Computed values

We ran rev-vdW-DF2 on the band of the antisymmetric Si-O stretch of O bonded to two Si (one mode per cell) at the reacting site before the step O-SiMe3* + MoO2Cl2 → O-MoO2Cl* + SiMe3Cl (earlier: SiMe3(NMe2) binds at O-H and loses NMe2 as HNMe2) on low-cristobalite SiO2(101) (single-silanol coverage: 4.9 nm⁻²) (1.6 nm² surface cell) (remark: such values missed their lab check in r2SCAN+rVV10) and found that its harmonic frequency is 1042 cm^-1.